{"formula": "a-InGaZnO4 (low density, 5.24 g/cc)", "case": "Zn atom (neighbours O at 1.87, 1.88 and 1.92 Å; nearest metal In at 3.02 Å; 2.2 Å from the defect) at an O vacancy (charge +2; the missing O was bonded to 1 In, 1 Ga and 1 Zn; nearest metals In at 2.2 Å, Zn at 2.2 Å, Ga at 2.8 Å, Zn at 3.1 Å and In at 3.5 Å)", "xc": "HSE06 on r2SCAN geometries", "remark": "such values missed their lab check; a learned potential made the glass; includes a lasting rearrangement of the glass", "⁶⁷Zn quadrupolar coupling constant C_Q [MHz]": 48.4, "asymmetry parameter η of the electric field gradient tensor": 0.52}